Calculated properties

| Formula | System | Theory | Remark | Result |
|---|---|---|---|---|
| amorphous InGaZnO4 | O atom (neighbours Ga at 1.91 Å (which has 5 O), In at 2.11 Å (5 O), In at 2.15 Å (6 O); 2.41 Å from the defect) at an O vacancy (charge 0; the missing O was bonded to 1 In and 3 Ga; nearest metals Ga at 1.8 Å, Ga at 2.3 Å, Ga at 2.3 Å, In at 2.4 Å and Ga at 3.6 Å), broadened by 1 eV, energy scale aligned to the experimental peak of ZnO | LAK with a full core hole on r2SCAN geometries | such values missed their lab check; a learned potential made the glass; it may ionize in a larger cell | O K-edge absorption threshold (taken at a cross-section of 0.25 Mb) 531.45 eV; O K-edge XAS centroid (528–548 eV) 538.40 eV; energy of the 1st of 5 peaks in the oxygen K-edge X-ray absorption spectrum 533.2 eV; energy of the 2nd of 5 peaks in the O K-edge XANES 535.8 eV; O K-edge XANES peak position (peak 3 of 5) 538.5 eV; O K-edge XANES peak energy (peak 4 of 5) 540.8 eV |
| a-InGaZnO (In:Ga:Zn = 1:3:6) | O atom (neighbours Ga at 1.87 Å (which has 4 O), Zn at 1.94 Å (4 O), In at 2.12 Å (5 O)), defect-free quenched configuration #1, spectral broadening 1 eV, measured ZnO peak used as the energy calibration standard | r2SCAN with half a core hole | such values missed their lab check; a learned potential made the glass | O K-edge absorption threshold (taken at a cross-section of 0.25 Mb) 531.32 eV; O K-edge XAS centroid (528–548 eV) 538.98 eV; energy of the 1st of 3 peaks in the oxygen K-edge X-ray absorption spectrum 535.5 eV; energy of the 2nd of 3 peaks in the O K-edge XANES 538.8 eV; O K-edge XANES peak position (peak 3 of 3) 541.8 eV |
| a-InGaZnO (In:Ga:Zn = 1:3:2) | O atom (of a hydroxyl; neighbours Zn at 2.03 Å (which has 5 O), In at 2.11 Å (6 O), Zn at 2.23 Å (6 O); H at 0.967 Å; 0.97 Å from the defect) at interstitial H (charge +1; as a hydroxyl; nearest metals Zn at 2.4 Å, In at 2.4 Å, Zn at 2.5 Å, Zn at 2.7 Å and Zn at 2.7 Å), broadened by 1 eV, energy scale aligned to the experimental peak of ZnO | r2SCAN with a full core hole | such values missed their lab check; a learned potential made the glass | O K-edge absorption threshold (taken at a cross-section of 0.25 Mb) 533.34 eV; O K-edge XAS centroid (528–548 eV) 539.29 eV; energy of the 1st of 3 peaks in the oxygen K-edge X-ray absorption spectrum 535.0 eV; energy of the 2nd of 3 peaks in the O K-edge XANES 537.4 eV; O K-edge XANES peak position (peak 3 of 3) 540.9 eV |
| a-InGaZnO (In:Ga:Zn = 1:2:1) | random O atom, defect-free | LAK with a full core hole on r2SCAN geometries | such values missed their lab check; a learned potential made the glass | mean O K-edge absorption onset over the 4 sites bonded to 2 In, 1 Ga and 1 Zn (cross-section threshold 0.25 Mb, 1 eV broadening, calibrated to the measured ZnO peak) 532.19 eV; mean O K-edge absorption threshold energy over the 5 sites coordinated to 1 In and 2 Ga (defined at 0.25 Mb, 1 eV broadening, energy axis calibrated on the measured ZnO peak) 532.49 eV; mean O K-edge absorption onset over the 3 sites bonded to 1 In, 2 Ga and 1 Zn (cross-section threshold 0.25 Mb, 1 eV broadening, calibrated to the measured ZnO peak) 532.79 eV; mean O K-edge absorption onset over the 3 sites bonded to 1 In, 1 Ga and 1 Zn (cross-section threshold 0.25 Mb, 1 eV broadening, calibrated to the measured ZnO peak) 531.81 eV; center of gravity of the O K-edge absorption from 528 to 548 eV (mean of 32 sites, 1 eV broadening, energy scale calibrated to the measured ZnO peak) 538.57 eV; min E_centroid across 32 sites for O K-edge XAS (528–548 eV, 1 eV broadening, calibrated on the measured ZnO peak) 538.04 eV |
| amorphous Ga2O3 | O atom (neighbours Ga at 1.86 Å (which has 5 O), Ga at 1.90 Å (5 O), Ga at 1.92 Å (5 O)), defect-free quenched configuration #1, spectral broadening 1 eV, measured ZnO peak used as the energy calibration standard | r2SCAN with a full core hole | such values missed their lab check; a learned potential made the glass | O K-edge absorption threshold (taken at a cross-section of 0.25 Mb) 532.83 eV; O K-edge XAS centroid (528–548 eV) 539.11 eV; energy of the 1st of 2 peaks in the oxygen K-edge X-ray absorption spectrum 534.9 eV; energy of the 2nd of 2 peaks in the O K-edge XANES 539.8 eV |
| a-InGaZnO (In:Ga:Zn = 5:1:6) | O atom (neighbours Zn at 1.97 Å (which has 4 O), Zn at 1.97 Å (4 O), In at 2.09 Å (5 O), In at 2.15 Å (5 O)), defect-free quenched configuration #2, spectral broadening 1 eV, measured ZnO peak used as the energy calibration standard | r2SCAN with half a core hole | such values missed their lab check; a learned potential made the glass | O K-edge absorption threshold (taken at a cross-section of 0.25 Mb) 532.10 eV; O K-edge XAS centroid (528–548 eV) 538.61 eV; energy of the 1st of 3 peaks in the oxygen K-edge X-ray absorption spectrum 535.8 eV; energy of the 2nd of 3 peaks in the O K-edge XANES 537.7 eV; O K-edge XANES peak position (peak 3 of 3) 546.4 eV |
| a-InGaZnO (In:Ga:Zn = 1:1:4) | mean spectrum of 8 random O atoms, defect-free quenched configuration #1, spectral broadening 1 eV, measured ZnO peak used as the energy calibration standard | r2SCAN with half a core hole | such values missed their lab check; a learned potential made the glass | O K-edge absorption threshold (taken at a cross-section of 0.25 Mb) 531.74 eV; O K-edge XAS centroid (528–548 eV) 538.84 eV; X-ray energy at which the O K-edge absorption has its only peak 536.9 eV |
| amorphous In-Zn oxide (In:Zn = 1:1) | O atom (of a hydroxyl; neighbours In at 2.15 Å (which has 6 O), In at 2.18 Å (6 O), In at 2.54 Å (6 O); H at 0.993 Å; 0.99 Å from the defect) at interstitial H (charge +1; as a hydroxyl; nearest metals In at 2.6 Å, Zn at 2.6 Å, In at 2.7 Å, In at 2.9 Å and In at 3.0 Å), 1 eV broadening, energy scale calibrated to ZnO's measured peak | r2SCAN with a full core hole | such values missed their lab check; a learned potential made the glass; includes a lasting rearrangement of the glass | O K-edge absorption threshold (taken at a cross-section of 0.25 Mb) 533.16 eV; O K-edge XAS centroid (528–548 eV) 539.68 eV; energy of the 1st of 3 peaks in the oxygen K-edge X-ray absorption spectrum 534.5 eV; energy of the 2nd of 3 peaks in the O K-edge XANES 537.3 eV; O K-edge XANES peak position (peak 3 of 3) 539.7 eV |
| a-InGaZnO (In:Ga:Zn = 4:2:3) | O atom (neighbours In at 2.16 Å (which has 5 O), In at 2.27 Å (5 O), In at 2.29 Å (6 O), In at 2.38 Å (6 O); 2.02 Å from the defect) at an O vacancy (charge +2; the missing O was bonded to 3 In and 1 Ga; nearest metals In at 2.0 Å, In at 2.4 Å, In at 2.7 Å, Ga at 2.9 Å and In at 3.2 Å), broadened by 1 eV, energy scale aligned to the experimental peak of ZnO | r2SCAN with a full core hole | such values missed their lab check; a learned potential made the glass | O K-edge absorption threshold (taken at a cross-section of 0.25 Mb) 531.23 eV; O K-edge XAS centroid (528–548 eV) 537.91 eV; energy of the 1st of 2 peaks in the oxygen K-edge X-ray absorption spectrum 532.9 eV; energy of the 2nd of 2 peaks in the O K-edge XANES 537.8 eV |
| a-InGaZnO (In:Ga:Zn = 1:1:2) | O atom (neighbours Ga at 1.86 Å (which has 4 O), In at 2.08 Å (5 O), In at 2.09 Å (5 O)), defect-free quenched configuration #3, spectral broadening 1 eV, measured ZnO peak used as the energy calibration standard | r2SCAN with a full core hole | such values missed their lab check; a learned potential made the glass | O K-edge absorption threshold (taken at a cross-section of 0.25 Mb) 532.33 eV; O K-edge XAS centroid (528–548 eV) 538.19 eV; energy of the 1st of 2 peaks in the oxygen K-edge X-ray absorption spectrum 533.9 eV; energy of the 2nd of 2 peaks in the O K-edge XANES 536.0 eV |
| amorphous In-Ga-Zn oxide (In:Ga:Zn = 2:1:1) | O atom (neighbours In at 2.07 Å (which has 6 O), In at 2.11 Å (5 O), In at 2.12 Å (5 O)), defect-free, quenched sample 4, 1 eV broadening, energy scale calibrated to ZnO's measured peak | LAK with a full core hole on r2SCAN geometries | such values missed their lab check; a learned potential made the glass | O K-edge absorption threshold (taken at a cross-section of 0.25 Mb) 531.20 eV; O K-edge XAS centroid (528–548 eV) 538.33 eV; energy of the 1st of 4 peaks in the oxygen K-edge X-ray absorption spectrum 534.4 eV; energy of the 2nd of 4 peaks in the O K-edge XANES 537.6 eV; O K-edge XANES peak position (peak 3 of 4) 539.7 eV; O K-edge XANES peak energy (peak 4 of 4) 544.5 eV |
| a-InGaZnO (In:Ga:Zn = 4:1:1) | O atom (neighbours In at 2.02 Å (which has 4 O), In at 2.06 Å (5 O), In at 2.23 Å (6 O)), defect-free quenched configuration #1, spectral broadening 1 eV, measured ZnO peak used as the energy calibration standard | r2SCAN with a full core hole | such values missed their lab check; a learned potential made the glass | O K-edge absorption threshold (taken at a cross-section of 0.25 Mb) 530.93 eV; O K-edge XAS centroid (528–548 eV) 538.07 eV; energy of the 1st of 4 peaks in the oxygen K-edge X-ray absorption spectrum 533.1 eV; energy of the 2nd of 4 peaks in the O K-edge XANES 534.5 eV; O K-edge XANES peak position (peak 3 of 4) 536.6 eV; O K-edge XANES peak energy (peak 4 of 4) 543.6 eV |
| amorphous In-Ga-Zn oxide (In:Ga:Zn = 2:2:1) | O atom (neighbours Ga at 1.88 Å (which has 4 O), In at 2.09 Å (5 O), In at 2.18 Å (6 O)), defect-free, quenched sample 1, 1 eV broadening, energy scale calibrated to ZnO's measured peak | r2SCAN with a full core hole | such values missed their lab check; a learned potential made the glass | O K-edge absorption threshold (taken at a cross-section of 0.25 Mb) 531.79 eV; O K-edge XAS centroid (528–548 eV) 538.25 eV; energy of the 1st of 2 peaks in the oxygen K-edge X-ray absorption spectrum 533.3 eV; energy of the 2nd of 2 peaks in the O K-edge XANES 536.6 eV |
| a-InGaZnO (In:Ga:Zn = 3:1:2) | O atom (neighbours Zn at 1.89 Å (which has 4 O), Zn at 1.99 Å (5 O), In at 2.15 Å (5 O), In at 2.39 Å (4 O); 3.57 Å from the defect) at an O vacancy (charge 0; the missing O was bonded to 2 In and 1 Ga; nearest metals In at 1.7 Å, In at 1.9 Å, Ga at 2.3 Å, In at 3.3 Å and In at 3.7 Å), broadened by 1 eV, energy scale aligned to the experimental peak of ZnO | LAK with a full core hole on r2SCAN geometries | such values missed their lab check; a learned potential made the glass; it may ionize in a larger cell | O K-edge absorption threshold (taken at a cross-section of 0.25 Mb) 531.40 eV; O K-edge XAS centroid (528–548 eV) 538.49 eV; energy of the 1st of 3 peaks in the oxygen K-edge X-ray absorption spectrum 533.5 eV; energy of the 2nd of 3 peaks in the O K-edge XANES 538.2 eV; O K-edge XANES peak position (peak 3 of 3) 540.6 eV |
| a-InGaZnO (In:Ga:Zn = 10:1:1) | O atom (neighbours In at 2.06 Å (which has 5 O), In at 2.09 Å (6 O), In at 2.10 Å (5 O)), defect-free quenched configuration #1, spectral broadening 1 eV, measured ZnO peak used as the energy calibration standard | LAK with a full core hole on r2SCAN geometries | such values missed their lab check; a learned potential made the glass | O K-edge absorption threshold (taken at a cross-section of 0.25 Mb) 531.26 eV; O K-edge XAS centroid (528–548 eV) 538.10 eV; energy of the 1st of 4 peaks in the oxygen K-edge X-ray absorption spectrum 532.9 eV; energy of the 2nd of 4 peaks in the O K-edge XANES 535.6 eV; O K-edge XANES peak position (peak 3 of 4) 539.2 eV; O K-edge XANES peak energy (peak 4 of 4) 543.6 eV |
| amorphous In2O3 | O atom (neighbours In at 2.12 Å (which has 5 O), In at 2.15 Å (6 O), In at 2.19 Å (5 O), In at 2.20 Å (5 O)), defect-free quenched configuration #4, spectral broadening 1 eV, measured ZnO peak used as the energy calibration standard | LAK with a full core hole on r2SCAN geometries | such values missed their lab check; a learned potential made the glass | O K-edge absorption threshold (taken at a cross-section of 0.25 Mb) 531.83 eV; O K-edge XAS centroid (528–548 eV) 538.54 eV; energy of the 1st of 2 peaks in the oxygen K-edge X-ray absorption spectrum 533.6 eV; energy of the 2nd of 2 peaks in the O K-edge XANES 539.0 eV |